Calculated properties

We ran mBJ on Ti2GeO6 in No. 21 and found that its calculated E_gap is 4.6 eV.
We ran GGA-PBEsol on a sheet of Mo2SSe3 (+1.5% biaxial strain in its plane) and found that its average nearest-neighbor distance is 2.462 Å, its out-of-plane distance between the outermost atoms is 3.342 Å, its min. S–1NN distance is 2.398 Å and its longest S–neighbour distance in the first coordination sphere is 2.406 Å.
When CoAl3 in No. 221 (uniaxially strained by -1.5% along [111]) is calculated with GGA-PBE (remark: without LO-TO splitting), the maximum zone-center phonon frequency (no LO-TO splitting) is 414 1/cm.
We ran r²SCAN on CoNi3Sn4 in R3 (remark: doubtful: it includes the strain energy of another functional's geometry) and found that its formation energy is 0.1 eV atom⁻¹.
We ran rev-vdW-DF2 on GePbC2 in No. 187 (remark: without LO-TO splitting) and found that its maximum zone-center phonon frequency (no LO-TO splitting) is 769 1/cm.
When Co2Cu3Al2 in No. 160 is calculated with PET-OMat-S (machine-learned potential), the mean atomic volume is 12 Å^3/atom.
When hcp Co in P63/mmc (-4.5% biaxial strain in the (0001) plane, other dimensions held) is calculated with GGA-PBE, the min. optical phonon freq. at Γ (imag. as negative) is 163.2 1/cm.
When Cu3Ge in P-6m2 is calculated with GGA-PBE, the calculated E_gap is 0.0 eV.
We ran HSE03 on Hf4Cr3N7 in No. 12 and found that its calculated E_gap is 0.0 eV.
When Ge2SnSiO8 in No. 47 (using the Hf2SnSiO8 cell parameters) is calculated with r²SCAN, the hole eff. mass (directional harmonic avg.) is 1.736 mₑ.
We ran GGA-PBEsol on a 2D form of PtSe2 (platinum diselenide) and found that its a-axis lattice constant is 3.696 Å, its average nearest-neighbor distance is 2.497 Å, its out-of-plane distance between the outermost atoms is 2.594 Å, its min. Pt–1NN distance is 2.497 Å and its longest Pt–neighbour distance in the first coordination sphere is 2.497 Å.
When BaCaHf2O6 in P4/mmm (on the lattice of SrCaHf2O6) is calculated with PBE0@PBE, the calculated minimum direct band gap is 6.283 eV.
We ran SevenNet-l3i5 (machine-learned potential) on Zn3SSeTe in P3m1 (+3% biaxial strain in the (11-20) plane) and found that its strain energy per atom is 11.59 meV/atom and its mean biaxial stress (tension positive) is 2.550 GPa.
We ran WC on Cd4MgSe5 in I-4m2 (remark: doubtful: it includes the strain energy of another functional's geometry) and found that its formation energy is -0.7 eV atom⁻¹.
When Zn3HgS3Se in Pm is calculated with Stillinger-Weber (force field), the min. optical phonon freq. at Γ (imag. as negative) is 68.70 1/cm.
We ran PBE+U on PbFeCO4 in No. 64 and found that its magnetic moment per atom is 0.0 Bohr magnetons per atom.
In the lab, InAs (F-43m) shows a shear modulus of 30.5 GPa (isotropic average) and a Young's modulus of 76 GPa (polycrystal). When WZ indium arsenide is calculated with PBE+D3(BJ) (remark: doubtful), the G_Hill is 23.07 GPa, the aggregate Young's modulus Y (VRH) is 60.53 GPa, the C11 is 85.98 GPa, the C12 is 43.93 GPa, the C13 is 29.28 GPa and the C33 is 106.3 GPa.
When ScRh6C2Te2 in No. 6 is calculated with GGA-PBEsol, the formation energy is 0.0 eV atom⁻¹.
We ran HSE on Sc2GeHfO6 in No. 148 (at 3 GPa) and found that its calculated E_gap is 3.7 eV.
We ran HSE06@PBE on a 2D form of BiSbTe3 and found that its EA is 4.1 eV.
When ordered Al0.75In0.25N in No. 221 (at 3 GPa) is calculated with PBEsol+D3(BJ), the calculated minimum direct band gap is 3.442 eV.
We ran DFT-LDA on Bi2Te2Se in No. 166 (-3% (0001) biaxial strain) and found that its strain energy per atom is 13.87 meV/atom and its mean biaxial stress (tension positive) is -2.437 GPa.
When ordered Ta0.5Nb0.5N in No. 12 (at 3 GPa) is calculated with MACE-MPA-0 (machine-learned potential), the mean atomic volume is 11 Å^3/atom.
In the lab, TiAl (γ, P4/mmm) shows a shear modulus of 70.1 GPa, a Young's modulus of 170 GPa (298 K, approximate) and a Poisson's ratio of 0.238. When γ-titanium aluminide is calculated with GGA-PBEsol, the near-Fermi-level density of states (DOS, window half-width ≈ 0.2 eV) is 0.917 states/eV per atom, the ⟨vF⟩ is 3.657 10⁵ m/s, the G_Hill is 71.05 GPa, the aggregate Young's modulus Y (VRH) is 178.2 GPa, the Poisson's ratio (Voigt–Reuss–Hill average) is 0.254 and the aggregate compressional wave velocity VP is 7.392 km s⁻¹.
We ran GGA-PBEsol on Na2IrO3 in C2/m (+2.4% uniaxial strain along [010]) and found that its mean atomic volume is 11 Å^3/atom.
We ran GGA-PBE on TaNbCo6 in P-6m2 (-1.5% uniaxial strain along [11-20]) and found that its unit-cell edge length c is 4.157 Å, its crystal density is 10.96 g/cm3, its average nearest-neighbor distance is 2.460 Å, its min. Ta–1NN distance is 2.545 Å, its longest Ta–neighbour distance in the first coordination sphere is 2.603 Å and its average transverse strain is 0.413 %.
We ran GGA-PBEsol on SnSi3C4 in P-43m (+1.6% uniaxial strain along [111]) and found that its CBM effective mass is 0.49 mₑ.
When Al4Te2SeS in No. 156 (at 0.5 GPa) is calculated with DFT-LDA, the mean atomic volume is 25 Å^3/atom.
When Al8P3As2Sb3 in No. 156 is calculated with PET-MAD-S 1.6 (machine-learned potential), the bulk modulus B is 65 GPa.
When Li2N2S3O3 in C2 (+2% uniaxial strain along [100], other dimensions held) is calculated with DFT-LDA, the average nearest-neighbor distance is 1.529 Å, the min. Li–1NN distance is 1.988 Å and the longest Li–neighbour distance in the first coordination sphere is 2.277 Å.
When LaCeH6 in No. 166 (-1.2% (11-20) biaxial strain) is calculated with GGA-PBEsol, the unit-cell edge length c is 18.62 Å, the crystal density is 6.015 g/cm3, the average nearest-neighbor distance is 2.288 Å, the min. H–1NN distance is 2.264 Å, the longest H–neighbour distance in the first coordination sphere is 2.748 Å and the out-of-plane strain ε⊥ for the (11-20) orientation is 0.758 %.
When MgGe2SnTe5 in No. 156 (uniaxially strained by -0.5% along [0001]) is calculated with rev-vdW-DF2, the average transverse strain is 0.186 %.